Calculated properties

| Formula | Symmetry | Case | Method | Remark | ω<sub>max</sub>(Γ) [cm⁻¹] |
|---|---|---|---|---|---|
| titanium palladium germanide (TiPdGe) | F-43m | +0.75% biaxial strain in the (110) plane | r²SCAN | without LO-TO splitting | 246 |